Compound, Symmetry, System, Theory, Remark, Energy of formation [eV]
ordered ZrSe1.5Te0.5, -, "neutral selenium vacancy (site 3 of 3) in a sheet, 24-atom supercell, referenced to the pure elements", HSE, doubtful: it includes the strain energy of another functional's geometry, 3.13
CaHf3N4, P63/mmc, "neutral Hf interstitial, 48-atom cell, from the pure elements", r²SCAN, -, 7.68
orthorhombic Al4Co2Ru3Ta, "Amm2, no. 38", "neutral cobalt vacancy (next to 8 Al, 4 Co and 2 Ru), 40-atom supercell, referenced to the pure elements", GGA-PBEsol, -, 1.36
monoclinic AlCu6Ag5, "Cm, no. 8", "neutral silver vacancy (next to 7 Ag and 6 Cu), 36-atom supercell, referenced to the pure elements", GGA-PBEsol, -, 1.27